First-principles data

Formula  Case  Theory  Remark  Infrared intensity (per cell, field normal to the surface) [km/mol]
Si(100)-(2×1), with one H on each dimer atom  band of the antisymmetric Hf-Cl stretch of Cl bonded to Hf (2 modes per cell) at the reacting site after the step Si-H* + HfCl4 → Si-HfCl3* + HCl, 1.2 nm² cell  PBEsol  not checked against measurements; the product may have lower forms  0.8
amorphous SiO2 with 4.1 OH per nm²  band of the antisymmetric deformation of CH3 bonded to Si (4 modes per cell) at the reacting site after the step O-H* + SiMe3(NMe2) → O-SiMe2(NMe2)* + CH4, 1.5 nm² cell  PBEsol  not checked against measurements; one small patch, and a learned potential made the glass; the product may have lower forms  10
β-Si₃N₄(0001) covered with NH₂ (6.0 nm⁻²) and NH (6.0 nm⁻²)  band of the N-H stretch of weakly hydrogen-bonded NH bonded to two Si (2 modes per cell) at the reacting site before the step N-H* + SiH2I2 → N-SiH2I* + HI, 1.5 nm² cell  PBEsol  not checked against measurements  37
α-Al₂O₃(0001) (hydroxylated, bridging OH: 15.3 nm⁻²)  band of the skeletal bend at Mo bonded to five F and O (one mode per cell) at the reacting site before the step O-MoF5* + H2O → O-MoF4(OH)* + HF (earlier: MoF6 binds at O-H and loses F as HF), 1.4 nm² cell  rev-vdW-DF2  not checked against measurements; less sure, as it couples to atoms that were held  11
hydrogen-terminated germanium (100)-(2×1) with one hydrogen atom at each end of every dimer  band of the antisymmetric deformation of CH3 bonded to C (mixed with the scissor of CH2 bonded to C and N; 5 modes per cell) at the reacting site after the step Ge-H* + Hf(NEtMe)4 → Ge-Hf(NEtMe)3* + HNEtMe, 1.3 nm² cell  rev-vdW-DF2  not checked against measurements; the product may have lower forms  13